DFT results

a free-standing wurtzite (P6_3mc) AlN(0001) slab with 7 cation layers (2×2 cell (33 Å²), OH⁻ on the +P face and H⁺ on the −P face, 3 each, 1 Lu-for-Al substitution(s) in the middle layers) was studied in PBEsol on r2SCAN+rVV10 geometries (remark: not checked against measurements), where its solution energy (taking up rock-salt LuN and giving off wurtzite AlN) equals 2.005 eV per Lu.
a free-standing (101)-oriented anatase TiO2 film (I41/amd, 6 cation layers thick) (2×1 surface cell, unpassivated surfaces, 2 Lu_Ti and 1 V_O per 39 Å² supercell, dopants in the central layers of the slab) was studied in one-shot HSE06 on r2SCAN+rVV10 orbitals and geometries (remark: not checked against measurements), where its solution energy (taking up bixbyite Lu2O3 and giving off rutile TiO2) equals 0.990 eV per Lu.
a free-standing (001) film of 6 cation layers cut from monoclinic (P21/c) Hf0.5Zr0.5O2 (Hf and Zr in alternate planes, 2×1 cell, bare, doped with 2 Lu for Hf and 1 O vacancy per 53 Å² cell, dopants in the second cation layer at the face with the lower vacuum level before doping) was studied in PBEsol on r2SCAN+rVV10 geometries (remark: not checked against measurements), where its solution energy of lutetium for host + bixbyite Lu2O3 → Lu-doped host + monoclinic HfO2 equals 0.400 eV per Lu and its doping-induced change in the vacuum-level step (face with the higher undoped vacuum level minus face with the lower) equals -0.56 eV.
a free-standing (100) slab of polar orthorhombic (Pca21) HfO2 with 6 cation layers (c as the polar axis, adsorbate-free 1×2 supercell of area 51 Å² containing 2 Lu_Hf and 1 V_O, dopants in the second cation layer from the surface) was studied in r2SCAN on r2SCAN+rVV10 geometries (remark: not checked against measurements), where its solution energy of lutetium for host + bixbyite Lu2O3 → Lu-doped host + monoclinic HfO2 equals 0.488 eV per Lu and its change in E_vac(dopant side) − E_vac(far side) due to doping equals -0.42 eV.
Within one-shot HSE06 on r2SCAN+rVV10 orbitals and geometries, a free-standing (001) slab of polar orthorhombic (Pca21) ZrO2 with 6 cation layers (polarization along c, 1×2 surface cell, positive and negative polar surfaces bearing 2 OH⁻ and 2 H⁺ respectively, Lu-doped (2 on Zr sites, with 1 O vacancy, per 53 Å² cell), dopants in the surface cation layer on the positive side) (remark: not checked against measurements) is found to have a solution energy of lutetium for host + bixbyite Lu2O3 → Lu-doped host + monoclinic ZrO2 of -0.066 eV per Lu.